Simulation summary

Task: estimate the r²SCAN on r²SCAN+rVV10 geometries result for an unsupported (111) nanosheet comprising 5 cationic layers of orthorhombic Pca21-Hf0.5Zr0.5O2 ([001] polar axis, Hf and Zr on alternating atomic planes, adsorption of 4 H2O per face plus transfer of 1 H⁺ from the positive to the negative face in each 45 Å² cell) (remark: not checked against measurements; some molecules are loosely bound and turn easily; sensitive to the arrangement of H).
Answer: vacuum level offset ΔE_vac (positive polar face minus negative polar face) 1.00 eV

Task: estimate the PBEsol on r²SCAN+rVV10 geometries result for a free-standing (111) film of 5 cation layers cut from polar orthorhombic (Pca21) ZrO2 (polar axis c, with 1 × (3 O replaced by 2 N) on each face per 46 Å² cell) (remark: not checked against measurements).
Answer: vacuum level offset ΔE_vac (positive polar face minus negative polar face) -0.96 eV